Computed values

Formula & Space group & Method & Remark & Mixing enthalpy with respect to P41212 SiO2 and P41212 GeO2 [meV atom⁻¹] \\
\hline
monoclinic ordered Si0.25Ge0.75O2 & C2 & PBE+D3 & doubtful: it includes the strain energy of another functional's geometry & 6.884 \\
SiGeO4 & C2221 & LDA & doubtful: it includes the strain energy of another functional's geometry & 12.82 \\
monoclinic ordered Si0.75Ge0.25O2 & C2 & PBE+D3 & doubtful: it includes the strain energy of another functional's geometry & 6.568 \\